First-principles data

DFT (PBEsol) run on orthorhombic In₄AlP₄As [Imm2], biaxial ε∥ = +3%, (010) plane finished: E_strain = 17.90 meV/atom, mean in-plane stress (negative in compression) = 3.753 GPa
DFT (PBEsol) run on monoclinic Au₂ZnGeS₃Te [Cm] finished: ΔEf = -0.2 eV/atom
PBEsol+DMFT run on cubic TiV₂Ru [F4̄3m], under an applied pressure of 9 GPa finished: largest screened d-shell local moment in the paramagnetic phase = 0.555 μB, largest instantaneous d-shell moment m_inst = 1.985 μB, quasiparticle mass enhancement factor m*/mb = 1.370
DFT (PBEsol) run on tetragonal VTiTaO₆ [P4₂nm] finished: computed band gap Eg = 0.0 eV